First-principles data

| Compound | Symmetry | System | Functional | Band gap of the HSE06 run from which G0W0 starts [eV] |
|---|---|---|---|---|
| Mo1 O6 V3 | R3 | start: HSE06 | DFT (HSE06) | 1.95 |